PBEsol gives Ge4 Si3 Sn5 [P3m1] a computed HOMO-LUMO gap of 0.000 eV.